Calculated properties

BiI2F in P-3m1 by r²SCAN+rVV10 → formation energy per atom -1.04 eV/atom
Co3 Zn4 in R-3m by r2SCAN meta-GGA → formation energy per atom 0.04 eV/atom